Computed values

| formula | symmetry | method | cohesive energy E_coh from ACFDT-RPA [eV per atom] |
|---|---|---|---|
| AlCo₂Si₂ | P-3m1, #164 | the RPA on formation and cohesion (on PBEsol's orbitals) | 4.52 |